crystal & symmetry & case & theory & remark & result \\
\hline
yttrium titanium tantalate & P$\bar{3}$1c, #163 & - & r2SCAN meta-GGA & - & atomic volume 12.5 Å³ per atom \\
MgZn$_{3}$Hg$_{2}$Te$_{6}$ & C2, #5 & -1.6% biaxial strain in the (001) plane & PET-OMAD-S (machine-learned potential) & - & strain-induced change in total energy 2.274 meV atom⁻¹; direction-averaged in-plane stress σ$_{ip}$ (positive for tension) -0.752 GPa \\
Mn$_{2}$Cu$_{2}$N & P4/mmm, #123 & - & r2SCAN meta-GGA & - & DOS within ~0.2 eV of E$_{F}$ 0.521 states/eV per atom; spin polarization ratio near the Fermi energy -67.81 %; maximum local spin moment 3.886 μ_B \\
Ag7AuIn2Sb & Cm & - & DFT (PBEsol) & - & computed band gap 0.00 eV \\
TiPdAu$_{6}$ & C2/m, #12 & - & MS-B86bl & doubtful: it includes the strain energy of another functional's geometry & formation energy per atom -0.25 eV atom⁻¹ \\
CoGa$_{2}$O$_{6}$ & Pnnm, #58 & on the lattice of IrGa2O6 & r2SCAN meta-GGA & - & net magnetic moment μ 0.33 μB per atom \\
IrRh$_{2}$Fe$_{3}$Pt$_{2}$ & Fmmm, #69 & - & DFT-LDA & - & net magnetic moment μ 1.24 μB per atom \\
CsNbCl$_{3}$ & P6$_{3}$/mmc, #194 & - & SCAN & doubtful: a missing or small moment may come from starting with too little spin, or none & DOS within ~0.2 eV of E$_{F}$ 0.369 states/eV per atom \\
Pd$_{3}$In & Pm$\bar{3}$m, #221 & - & WC & - & C44 76.52 GPa; polycrystalline Poisson's ratio ν (Hill average) 0.375; polycrystalline P-wave velocity 4.485 km/s; S-wave velocity of the polycrystalline material 2.007 km/s; Debye temperature (elastic) 268.8 K \\
C$_{3}$H$_{2}$F$_{6}$O$_{4}$S$_{2}$ & P2$_{1}$, #4 & at 4 GPa & PBEsol+D3(BJ) & - & computed direct gap E$_{g}$,dir 5.447 eV \\
Ta$_{3}$V$_{7}$FeAl & P3m1, #156 & - & DFT (PBEsol) & - & DOS within ~0.4 eV of E$_{F}$ 0.993 states/eV per atom \\
CaRuFeP$_{2}$ & I$\bar{4}$m2, #119 & - & HSEsol & - & computed band gap 0.00 eV \\